Computed values

PBEsol gives MgMoCl6 (space group R-3) a magnetic moment of 0.25 μB/atom. LDA gives Ti3TaIn2 (space group P4/mmm) (at 7.5 GPa) a density of states within about 0.2 eV of the Fermi level of 0.688 states/eV per atom. PBEsol predicts that Ba3SrZn2Bi2Sb2 (space group Pm) has a formation energy of -0.78 eV/atom. r2SCAN predicts that CGeSi4 (space group Cm) has a volume of 16.8 Å³/atom. r2SCAN predicts that Li2SrSe2 (space group P-3m1) has a volume of 23.2 Å³/atom. r2SCAN gives Mg2CdTeSe2 (space group Cc) a mean electronic relative permittivity of 5.152 and a long-wavelength refractive index (mean over directions) of 2.270. MACE-MPA-0 (machine-learned potential) gives ZnC4H4SeS3 (space group P1) a volume of 17.9 Å³/atom. r2SCAN predicts that InOF (space group P21/c) has a mean electronic relative permittivity of 3.515 and a long-wavelength refractive index (mean over directions) of 1.875. optPBE-vdW predicts that Zr6WPt (space group I4/mmm) has a density of states within about 0.2 eV of the Fermi level of 1.171 states/eV per atom. LDA gives TlMgInCl6 (space group P312) a volume of 26.7 Å³/atom. MACE-MPA-0 (machine-learned potential) predicts that Cs2Sn2O3 (space group R-3m) has a shear modulus (Hill average) of 13.81 GPa, a Young's modulus (Hill average) of 32.76 GPa, an elastic constant C11 of 67.56 GPa, an elastic constant C12 of 15.09 GPa, an elastic constant C13 of 3.36 GPa and an elastic constant C33 of 16.50 GPa. r²SCAN-L predicts that Ba2Ca2As2O (space group I4/mmm) has an electron effective mass of 0.24 m_e. PET-OMAD-S (machine-learned potential) predicts that Ti2Pt2PbSi (space group P-4m2) has a lowest optical phonon at the zone centre (negative if imaginary) of 90.21 cm⁻¹. PET-OMAD-S (machine-learned potential) predicts that NaAgLiRhH6 (space group F-43m) has a shear modulus (Hill average) of 31.55 GPa, a Young's modulus (Hill average) of 80.98 GPa, a highest zone-centre vibration of the computed cell of 2114 cm⁻¹, a Poisson's ratio (Hill average) of 0.283, a longitudinal speed of sound in a polycrystal of 4.688 km/s and a transverse speed of sound in a polycrystal of 2.577 km/s. PBEsol+D3(BJ) gives LaCuO2 (space group P63/mmc) (+1% biaxial strain in the (0001) plane) a calculated band gap of 2.33 eV. rVV10 gives NbMoSeTe3 (space group P3m1) (-1.5% biaxial strain in the (0001) plane) (remark: doubtful: two programs disagree under rVV10) a magnetic moment of 0.07 μB/atom.